Computed values

Crystal	Space group	Functional	Formation energy [eV per atom]
orthorhombic Tl₂CdGeO₄	No. 31	r2SCAN+rVV10	-1.33
Fe2CoPt2	C2/m	r2SCAN	-0.23
MgTiIrZn	F-43m	r2SCAN	-0.50
tetragonal Cs₂KMg₂Br₇	No. 139	r2SCAN+rVV10	-1.88